## NbSnPtS6 (#156), Cr replacing Pt (Cr_Pt), sublattice concentration 1/4
r²SCAN+rVV10 results
near-Fermi-level density of states (DOS, window half-width ≈ 0.4 eV): 0.378 states/eV per atom
spin polarization near EF: 17.51 %
M_tot per cell: 3.93 μ_B
maximum local spin moment: 2.750 μ_B

## TaSi6C7 (#160), N replacing C (N_C) (site 2 of 7), x_N = 4.76%
rSCAN results
remark: doubtful: the average over energy may be far from the value at the Fermi level itself, and can even change the other way
near-Fermi-level density of states (DOS, window half-width ≈ 0.4 eV): 0.126 states/eV per atom

## Ti3Cu2O (P4132), neutral Ti vacancy, 24-atom cell
PBEsol results
near-Fermi-level density of states (DOS, window half-width ≈ 0.4 eV): 0.905 states/eV per atom

## Ta2CrS5Se (#8)
HSE06+D3(BJ) results
near-Fermi-level density of states (DOS, window half-width ≈ 0.4 eV): 0.209 states/eV per atom
spin polarization near EF: -99.49 %
maximum local spin moment: 2.594 μ_B

## ordered Si0.5Ge0.25Sn0.25 (#44), Bi replacing Sn (Bi_Sn), sublattice concentration 1/8
HSE06 results
near-Fermi-level density of states (DOS, window half-width ≈ 0.4 eV): 0.151 states/eV per atom

## Ta3Si2 (P4/mbm)
rSCAN results
near-Fermi-level density of states (DOS, window half-width ≈ 0.4 eV): 0.513 states/eV per atom

## Nb7AlB6 (#5), dopant pair: middle
r²SCAN results
near-Fermi-level density of states (DOS, window half-width ≈ 0.4 eV): 0.247 states/eV per atom
pair binding energy (negative = bound): -0.618 eV

## NbPd3Zn2 (#123)
HISS results
near-Fermi-level density of states (DOS, window half-width ≈ 0.4 eV): 0.319 states/eV per atom

## Fe3Al2Si (#164)
r²SCAN results
near-Fermi-level density of states (DOS, window half-width ≈ 0.4 eV): 0.748 states/eV per atom
spin polarization near EF: -54.62 %
maximum local spin moment: 0.708 μ_B

## AuAg2Sn (#119), Cd replacing Au (Cd_Au), sublattice concentration 1/8
BEEF-vdW results
near-Fermi-level density of states (DOS, window half-width ≈ 0.4 eV): 0.313 states/eV per atom

## Y2HfN3 (#164)
r²SCAN+rVV10+SOC results
near-Fermi-level density of states (DOS, window half-width ≈ 0.4 eV): 0.179 states/eV per atom

## ordered CaIr2Ga1.5Al0.5 (#115), neutral vacant Ga site (Va_Ga) (4-fold site), 30 atoms per supercell
r²SCAN results
near-Fermi-level density of states (DOS, window half-width ≈ 0.4 eV): 0.451 states/eV per atom

## BaPd2Bi3 (R-3m)
LDA results
near-Fermi-level density of states (DOS, window half-width ≈ 0.4 eV): 0.405 states/eV per atom

## Ni5InP (#123), neutral vacant Ni site (Va_Ni) (12-fold site), 28 atoms per supercell
OFR2 results
near-Fermi-level density of states (DOS, window half-width ≈ 0.4 eV): 0.456 states/eV per atom

## Ba3Zn2Sn2 (#12), neutral interstitial Sn (Sn_i), 28 atoms per supercell
mBEEF results
near-Fermi-level density of states (DOS, window half-width ≈ 0.4 eV): 0.541 states/eV per atom

## ThFe2Ge2 (#139), Si replacing Ge (Si_Ge), sublattice concentration 1/10
PBEsol results
near-Fermi-level density of states (DOS, window half-width ≈ 0.4 eV): 0.783 states/eV per atom

## Mg7Ga4 (#187)
r²SCAN+SOC results
near-Fermi-level density of states (DOS, window half-width ≈ 0.4 eV): 0.278 states/eV per atom

## TaPt2 (#71), neutral interstitial H atom (H_i), 27 atoms per supercell
WC results
near-Fermi-level density of states (DOS, window half-width ≈ 0.4 eV): 0.494 states/eV per atom

## Nb9BiS17 (R3m)
rMS-RPBEl results
near-Fermi-level density of states (DOS, window half-width ≈ 0.4 eV): 0.462 states/eV per atom

## hcp Al (P63/mmc), Li substituting for Al, 6.25% Li
PBEsol results
near-Fermi-level density of states (DOS, window half-width ≈ 0.4 eV): 0.433 states/eV per atom

## Sc2CoAl3 (#194), neutral vacant Sc site (Va_Sc), 36 atoms per supercell
r²SCAN+rVV10 results
near-Fermi-level density of states (DOS, window half-width ≈ 0.4 eV): 0.619 states/eV per atom

## NbWMo14 (#123), neutral interstitial H atom (H_i), 32 atoms per supercell
r²SCAN results
near-Fermi-level density of states (DOS, window half-width ≈ 0.4 eV): 0.556 states/eV per atom

## Ti2CF2 MXene, neutral vacant C site (Va_C), 35 atoms per supercell
HSE03 results
near-Fermi-level density of states (DOS, window half-width ≈ 0.4 eV): 0.372 states/eV per atom

## Ni5AuCu2In4 (#156), Ag replacing Cu (Ag_Cu) (next to 3 Au, 5 In and 6 Ni), sublattice concentration 1/6
r²SCAN results
near-Fermi-level density of states (DOS, window half-width ≈ 0.4 eV): 0.498 states/eV per atom

## Co2PtPdSi2 (#115)
HSE06 results
near-Fermi-level density of states (DOS, window half-width ≈ 0.4 eV): 0.318 states/eV per atom

## SnGeTe3 (#46), Cu replacing Sn (Cu_Sn), sublattice concentration 1/6
HSE06 results
near-Fermi-level density of states (DOS, window half-width ≈ 0.4 eV): 0.144 states/eV per atom

## MnRh2In (#225)
r²SCAN+rVV10 results
remark: not the ground state
near-Fermi-level density of states (DOS, window half-width ≈ 0.4 eV): 0.544 states/eV per atom
spin polarization near EF: 39.48 %
maximum local spin moment: 4.041 μ_B

## AuSnBi (#156), Al replacing Sn (Al_Sn), sublattice concentration 1/9
PBEsol results
near-Fermi-level density of states (DOS, window half-width ≈ 0.4 eV): 0.515 states/eV per atom

## SrAgSi (#119), Au replacing Ag (Au_Ag), sublattice concentration 1/10
r²SCAN results
near-Fermi-level density of states (DOS, window half-width ≈ 0.4 eV): 0.516 states/eV per atom

## Hf2ZrNbN4 (#187), Ti replacing Zr (Ti_Zr), sublattice concentration 1/4
HSE06 results
near-Fermi-level density of states (DOS, window half-width ≈ 0.4 eV): 0.287 states/eV per atom

## hexagonal tricobalt nitride
LDA results
near-Fermi-level density of states (DOS, window half-width ≈ 0.4 eV): 1.284 states/eV per atom
spin polarization near EF: -29.87 %
maximum local spin moment: 0.627 μ_B

## Nb8ReN9 (#8), closely spaced dopants
HSE06 results
near-Fermi-level density of states (DOS, window half-width ≈ 0.4 eV): 0.202 states/eV per atom